Simulation summary

Within DFT (PBEsol), orthorhombic WTa2 intermetallic (Fmmm, orthorhombic) is found to have a density of states within about 0.2 eV of the Fermi level of 0.922 states/eV per atom and a mean Fermi velocity of 5.619 10⁵ m/s.